Calculated properties

## DyFe₃B₂ (P6/mmm), [11-20]–[0001] shear strain: +2.25%
PBEsol+DMFT results
maximum long-time d-shell magnetic moment in the paramagnetic phase: 0.581 Bohr magnetons
max. d-shell μ_inst: 1.791 Bohr magnetons
quasiparticle mass enhancement: 1.767

## Cd₂Zn₂Hg₂S₃Se₃ (P1), P1 chemical order, 75% hetero-pairs
Stillinger-Weber (force field) results
polycrystalline transverse sound velocity: 2.183 km/s
Debye temperature from elastic constants: 249.7 K

## YV₂Ru₃ (P4/mmm)
MS2 results
remark: doubtful: the average over energy may be far from the value at the Fermi level itself, and can even change the other way
density of states within about 0.2 eV of the Fermi energy: 0.803 states/eV per atom

## TaW₇ (C2/m), -0.8% uniaxial strain parallel to [100]
DFT-PBEsol results
V/N: 15.8 Å³/atom

## K₂CrSiO₅ (Pmmn)
DFT-r2SCAN results
maximum local spin moment: 2.020 Bohr magnetons

## AuRhO₂ (R-3m), [1-100]–[0001] shear strain: +3.6%
DFT-HSE06 results
calculated band gap: 1.70 eV

## PtPd3Fe4 (I4/mmm), no spin
AM05 results
remark: doubtful: it includes the strain energy of another functional's geometry
energy difference E − E(FM start): 694.2 meV per Fe atom

## BaPbUCoO₆ (P4/nmm)
DFT-r2SCAN results
remark: doubtful
density of states within about 0.4 eV of the Fermi energy: 0.321 states/eV per atom
spin polarization ratio near the Fermi energy: 6.78 %

## Pd2Pt7AuAg (Cm), +1% biaxial strain in the (010) plane, other dimensions held
DFT-r2SCAN results
avg. NN distance rNN: 2.770 Å
shortest Pt–neighbor distance in the first coordination shell: 2.751 Å
d_max from Pt to its first coordination shell: 3.006 Å

## BSe (boron monoselenide) (P-3m1)
r²SCAN+D4 results
V/N: 16.5 Å³/atom

## hexagonal gallium(II) sulfide, -1.5% uniaxial strain parallel to [11-20]
MS1 results
harmonic average of the effective mass of holes over crystal directions: 0.563 m_e

## Pb₃CdS₄ (P4/mmm)
DFT (LDA) results
remark: without LO-TO splitting
highest Γ-point phonon frequency: 280 cm^-1

## InCrO₂ (C2/m), (010) biaxial strain, ε = -1.5%
DFT-r2SCAN results
density of states within about 0.4 eV of the Fermi energy: 0.044 states/eV per atom
maximum local spin moment: 2.821 Bohr magnetons
strain energy per atom: 7.182 meV atom⁻¹
average in-plane stress (σxx + σyy)/2 (tensile > 0): -5.954 GPa

## CoNi₅Cu₄ (P4/mmm), -2.4% uniaxial strain parallel to [100]
DFT-PBEsol results
maximum local spin moment: 1.643 Bohr magnetons
strain energy per atom: 5.098 meV atom⁻¹
σ_uniaxial (tensile > 0): -6.493 GPa

## Fe₄CoAl₂ (R-3m)
PBEsol+DMFT results
maximum long-time d-shell magnetic moment in the paramagnetic phase: 1.848 Bohr magnetons
max. d-shell μ_inst: 2.346 Bohr magnetons

## Cd5BeS3Te3 (Cm), -3.6% biaxial strain in the (001) plane
DFT-PBEsol results
V/N: 25.9 Å³/atom

## NiMoF₆ (R-3), +2.4% uniaxial strain parallel to [0001]
DFT-r2SCAN results
V/N: 12.6 Å³/atom

## Hf₄Co₂NiPt (Pmm2)
DFT-PBEsol results
V/N: 16.1 Å³/atom

## Mn₄Fe₇RhSi₄ (P-43m)
DFT-PBEsol results
V/N: 10.8 Å³/atom

## TaVPd₁₀ (C2/m)
PET-OMat-S (machine-learned potential) results
formation energy per atom: -0.33 eV atom⁻¹

## CdPtSn (F-43m), in the MgPtSn lattice
DFT-HSE06 results
density of states within about 0.2 eV of the Fermi energy: 0.329 states/eV per atom
⟨vF⟩: 12.92 10⁵ m/s
modulus of rigidity (Hill average): 27.98 GPa
Young's modulus E in the Hill approximation: 78.37 GPa
elastic tensor component C11: 166.6 GPa
elastic tensor component C12: 113.7 GPa

## Fe₈CoNi (P3m1)
PET-OMat-S (machine-learned potential) results
V/N: 10.4 Å³/atom

## PtFe₁₅ (Pm-3m), +0.5% uniaxial strain parallel to [001]
DFT-PBEsol results
density of states within about 0.4 eV of the Fermi energy: 0.902 states/eV per atom
spin polarization ratio near the Fermi energy: 16.30 %
maximum local spin moment: 2.365 Bohr magnetons
strain energy per atom: 0.115 meV atom⁻¹
σ_uniaxial (tensile > 0): 0.856 GPa

## AgCu₄Mg₃Zn (Fmm2)
PET-MAD-S 1.6 (machine-learned potential) results
bulk modulus B0: 80 GPa